{"formula": "Ge2Bi2Se2Te3", "sg": "Cm", "xc": "PBE", "remark": "doubtful: the gap is so narrow that the bands may be inverted", "harmonic mean of the directional hole effective masses [m₀]": 0.147}
{"formula": "Cs2Ge2Cl3I3", "sg": "P-4m2", "case": "constrained to the Cs2Sn2Cl3I3 lattice", "xc": "HSE06@PBE", "computed band-gap energy [eV]": 1.5}